First-principles data

At the GGA-PBEsol level, the (100) surface of Hf3ZnGa3 (C2/m) (9.5 Å film) shows a work function of 4.01 eV.
At the HSE06 hybrid DFT level, Li replacing Al (LiAl) in NiAl2O4 (I4_1/amd, No. 141) (1/8 substitution) shows a DOS within ~0.4 eV of E_F of 0.071 states/eV per atom, a near-E_F spin polarization of -99.98 %, a total spin magnetic moment of the cell of 10 μ_B and a highest spin magnetic moment among all atomic sites of 2.066 μ_B.
According to r2SCAN meta-GGA, FeRu5Sn6 (C2/m, No. 12) has a net spin moment of 0.46 μB/atom.
At the r2SCAN meta-GGA level, a (100) surface slab of YAuCuSi2 (~10 Å thick, outermost Au replaced by Cd) shows a DOS within ~0.2 eV of E_F of 0.423 states/eV per atom.
According to r2SCAN meta-GGA, Lu replacing Ti (LuTi) in ilmenite-type NiTiO3 (1/8 substitution) (remark: not the ground state) has a lattice parameter a of 5.069 angstrom, a lattice parameter c of 13.67 angstrom, an average nearest-neighbor distance at the 6-coordinate dopant site of 2.187 angstrom and a volume change per atom of 1.374 %.
At the r2SCAN meta-GGA level, Fe(11-20) surface (P6/mmm, No. 191) (slab thickness = 7.6 Å) shows a DOS within ~0.2 eV of E_F of 0.932 states/eV per atom, a near-E_F spin polarization of -70.09 % and a highest spin magnetic moment among all atomic sites of 2.959 μ_B.
According to SG4, SrMg2PtGe(100) surface (I4mm, No. 107) (slab thickness = 4.4 Å) (remark: doubtful) has a DOS within ~0.2 eV of E_F of 0.485 states/eV per atom.
According to HSE06 hybrid DFT, a neutral vacancy on the Bi sublattice (VBi) (site 2 of 3) in MgBi4O8 (P-1, No. 2) (26-atom supercell, elemental reference states) (remark: doubtful: it includes the strain energy of another functional's geometry) has an E_form of 6.32 eV.
According to TM, Fe10CoNi (P-1, No. 2) has a net spin moment of 2.37 μB/atom.
According to GGA-PBEsol, Ta2NbCo2Cu (I4/mmm, No. 139) has an E_f of -0.05 eV/atom.
At the HSE06 hybrid DFT level, Mn2Rh3Ge (Cmmm) shows a DOS within ~0.4 eV of E_F of 0.158 states/eV per atom, a near-E_F spin polarization of 14.44 % and a highest spin magnetic moment among all atomic sites of 4.235 μ_B.
At the DD-RSH-CAM level, Cl replacing O (ClO) (site 1 of 5) in ScAlTiO5 (Cmc2_1, No. 36) (1/30 substitution) shows a computed E_gap (HOMO-LUMO) of 4.063 eV, a total spin magnetic moment of the cell of 1 μ_B and a highest spin magnetic moment among all atomic sites of 0.759 μ_B.
According to r2SCAN+D3(BJ), Hf3Se4Te2 (C2/m) has a volume per atom of 27.5 Å3/atom.
At the rev-vdW-DF2 level, the (101) surface of Sr2Cu (I4/mcm) (12.9 Å film) (remark: doubtful: it includes the strain energy of another functional's geometry) shows a specific surface energy of 0.47 J/m².
At the r2SCAN+D3(BJ) level, a two-dimensional crystal of VSe2 (R3m, No. 160) (1 ML) shows an ionization potential of 5.89 eV.
At the PET-OMAD-S (machine-learned potential) level, Li3Ag3Au5 (Cm, No. 8) shows an E_f of -0.29 eV/atom.
According to HSE06 hybrid DFT, Ti substituting for Zr in MnFeZrSi2 (I-4m2) (1 in 5) has a DOS within ~0.4 eV of E_F of 0.294 states/eV per atom, a near-E_F spin polarization of -9.54 %, a total spin magnetic moment of the cell of 28.15 μ_B and a highest spin magnetic moment among all atomic sites of 3.453 μ_B.
At the rev-vdW-DF2 level, W replacing Zr (WZr) in ZrNi4P2 (P4_2/mnm, No. 136) (1/4 substitution) shows a DOS within ~0.4 eV of E_F of 0.696 states/eV per atom.
According to PET-MAD-S 1.6+D3(BJ) (machine-learned potential), the (110) surface of Ba2MgSO6 (Fm-3m) (5.5 Å film) has a specific surface energy of 1.45 J/m².
According to r2SCAN meta-GGA, Nb replacing Ta (NbTa) (next to 7 Al, 5 Cu, 1 Ta and 3 W) in Ta3WCu4Al4 (Cm, No. 8) (1/9 substitution) has a substitution energy of -0.08 eV.
At the HISS level, a neutral vacancy on the Ni sublattice (VNi) (site 1 of 3) in Mg2LaNi9 (R-3m, No. 166) (calculated in a cell of 36 atoms) shows a DOS within ~0.4 eV of E_F of 0.249 states/eV per atom, a near-E_F spin polarization of -2.90 %, a total spin magnetic moment of the cell of 10.94 μ_B and a highest spin magnetic moment among all atomic sites of 0.817 μ_B.
At the HSE06+D3 level, a two-dimensional crystal of Hf2ZrTiSe8 (P2/m, No. 10) (2 ML) shows a computed smallest direct gap of 0.814 eV.
According to r2SCAN meta-GGA, the (11-20) surface of GaAl3As2Sb2 (P3m1) (8.3 Å film) has a computed smallest direct gap of 1.712 eV.
At the HSE06+D3(BJ) level, Ga2Te2S3 (C2/m, No. 12) (remark: doubtful: it includes the strain energy of another functional's geometry) shows an energy of mixing ΔE_mix (reference states: Ga2Te5 and Ga2S5, both in space group C2/m) of -4.669 meV per atom.
At the DFT-LDA level, KBiO2(100) surface (C2/c, No. 15) (slab thickness = 12.8 Å) shows an electron affinity (EA) of 3.69 eV.
According to r2SCAN meta-GGA, YbB2 (P6/mmm, No. 191) has a lattice parameter a of 3.228 angstrom and a lattice parameter c of 3.838 angstrom. When YbB2 (P6/mmm) is measured, a = 3.25, c = 3.732 Å (AlB2 type).
At the GGA-PBEsol level, Sb replacing Bi (SbBi) in Cu4Sn3Bi (Pmm2, No. 25) (1/4 substitution) shows a DOS within ~0.4 eV of E_F of 0.355 states/eV per atom.
At the r2SCAN meta-GGA level, PdNiGe2 (P21/m) shows a volume per atom of 14.7 Å3/atom.
According to HSEsol, F replacing O (FO) (next to 2 Mn and 1 Pd) in a sheet of MnPdO4 (1/24 substitution) (remark: not the ground state) has an ionization potential of 8.45 eV.
According to HSE06 hybrid DFT, Hf replacing Ti (HfTi) (next to 3 Al, 12 Mn and 1 Ti) in Ti3Mn8Al (P3m1, No. 156) (1/9 substitution) (remark: doubtful: the cells may differ in a second way, such as a distortion that only some of them made, so their differences needn't come from the stated change) has a DOS within ~0.4 eV of E_F of 0.577 states/eV per atom.
At the BEEF-vdW level, inverse Heusler Fe2CoSi(110) surface (slab thickness = 5.9 Å) shows a DOS within ~0.2 eV of E_F of 0.797 states/eV per atom, a near-E_F spin polarization of -28.48 % and a highest spin magnetic moment among all atomic sites of 2.692 μ_B.
According to r2SCANh, a neutral Ni-on-La antisite defect (NiLa) in La2NiGeO6 (C2/m, No. 12) (calculated in a cell of 30 atoms) (remark: not the ground state) has a computed largest eigenvalue gap in the neighborhood of the Fermi level of 1.637 eV, a computed E_gap (HOMO-LUMO) of 1.637 eV, a total spin magnetic moment of the cell of 7 μ_B and a highest spin magnetic moment among all atomic sites of 1.716 μ_B.